Ba2ZnAl [R3m]; DFT-PBEsol; bulk modulus: 14 GPa
Ni4Al3In5 [P-43m]; MACE-MPA-0 (machine-learned potential); bulk modulus: 80 GPa
La2Cu4ZnHg3 [C222]; PET-OMat-S (machine-learned potential); bulk modulus: 71 GPa
Sr6Se3TeS2 [C2/m]; DFT-PBEsol; bulk modulus: 45 GPa
YRhH6 [R-3m]; DFT-HSE06; bulk modulus: 81 GPa
Y3Rh2Ag [P4/mmm]; DFT-PBEsol; bulk modulus: 97 GPa
HfGaAl [P4/nmm]; DFT-PBEsol; bulk modulus: 119 GPa
NbPd2P2 [P-3m1]; DFT-PBEsol; bulk modulus: 180 GPa
CoAu5 [Cmmm]; PET-OMat-S (machine-learned potential) (remark: not the ground state; doubtful: it relaxed to a cell whose proportions differ from the given one's by over 8%); bulk modulus: 133 GPa
MgLaNi2Ge2 [P-3m1]; DFT-PBEsol; bulk modulus: 104 GPa
HfMoS3Te [P3m1]; HSE06+D3(BJ); bulk modulus: 54 GPa
Mg2LuAg [F-43m]; DFT-HSE06; bulk modulus: 53 GPa
Rh2CdAu3Zn6 [I4mm]; DFT-PBEsol; bulk modulus: 138 GPa
In3Al2As5 [Imm2]; PET-MAD-S 1.6+D3(BJ) (machine-learned potential); bulk modulus: 63 GPa
GaAl2PAs2 [Imm2]; DFT-r2SCAN; bulk modulus: 80 GPa
Na2Tl3Br5 [C2/m]; MACE-MPA-0 (machine-learned potential); bulk modulus: 16 GPa